Q: What does r2SCAN+rVV10 give for Cs2KAcCl6 (P21/c)?
A: The theoretical minimum direct band gap with spin-orbit coupling is 6.04 eV.

Q: What does r2SCAN+rVV10 give for C8H7O2RbTe (P21/c)?
A: The theoretical minimum direct band gap with spin-orbit coupling is 2.00 eV.

Q: What does r²SCAN give for potassium hafnium fluoride (Fm-3m)?
A: The theoretical minimum direct band gap with spin-orbit coupling is 8.06 eV.

Q: What does r2SCAN+rVV10 give for C14H18Br2HgN2 (P-1)?
A: The theoretical minimum direct band gap with spin-orbit coupling is 3.63 eV.

Task: estimate the r²SCAN result for TlRa2BiO6 (I4/m).
Answer: theoretical minimum direct band gap with spin-orbit coupling 0.09 eV

Task: estimate the r2SCAN+rVV10 result for Tl3YSc2Se6 (C2/m).
Answer: theoretical minimum direct band gap with spin-orbit coupling 1.25 eV

Task: estimate the r²SCAN result for Al6O12PoYb4 (I-43m).
Answer: theoretical minimum direct band gap with spin-orbit coupling 0.10 eV

Q: What does r²SCAN give for O5TeW (Cc)?
A: The theoretical minimum direct band gap with spin-orbit coupling is 2.78 eV.

Task: estimate the r2SCAN+rVV10 result for Bi4HgS7 (Cm).
Answer: theoretical minimum direct band gap with spin-orbit coupling 0.53 eV

Q: What does r2SCAN+rVV10 give for AuCl2I2Tl (C2/c)?
A: The theoretical minimum direct band gap with spin-orbit coupling is 1.06 eV.

Task: estimate the r2SCAN+rVV10 result for BrIORb4 (Cmcm).
Answer: theoretical minimum direct band gap with spin-orbit coupling 1.01 eV

Task: estimate the r²SCAN result for BiRhO3 (C2/m).
Answer: theoretical minimum direct band gap with spin-orbit coupling 0.95 eV

Q: What does r2SCAN+rVV10 give for Rb2TlYCl6 (P21/c)?
A: The theoretical minimum direct band gap with spin-orbit coupling is 4.29 eV.

Q: What does r2SCAN+rVV10 give for K2LaSbTe4 (P2/m)?
A: The theoretical minimum direct band gap with spin-orbit coupling is 1.44 eV.

Q: What does r2SCAN+rVV10 give for RhSe4Ta (Pmn21)?
A: The theoretical minimum direct band gap with spin-orbit coupling is 0.19 eV.

Task: estimate the r²SCAN result for AgTaO3 (R-3).
Answer: theoretical minimum direct band gap with spin-orbit coupling 2.70 eV